| compound | symmetry | functional | calculated Eg [eV] |
|---|---|---|---|
| BaMgPF | P4/nmm | LDA (VWN) | 1.66 |